| crystal | system | method | remark | mean out-of-plane polar cation-anion offset in the bulk [Å] |
|---|---|---|---|---|
| a shorted capacitor of wurtzite Ga0.67Sc0.33N (0001) between N-ended HfN(111) electrodes | 8 cation planes thick, ordered alloy with zigzag chains of the rarer cation, rock-salt HfN strained to fit the film, abrupt single-domain model | r2SCAN+rVV10 | not checked against measurements | 0.58 |
| a shorted capacitor of wurtzite ZnO (0001) between Ta(110) electrodes | 8 cation planes thick, bcc Ta strained to fit the film, single domain | r2SCAN+rVV10 | not checked against measurements | 0.63 |